Simulation summary

formula & symmetry & case & functional & theoretical smallest direct gap [eV] \\
\hline
Ga$_{3}$As$_{2}$Sb & I$\bar{4}$m2, No. 119 & lattice parameters set to Al$_{3}$As$_{2}$Sb values & B3LYP & 1.020 \\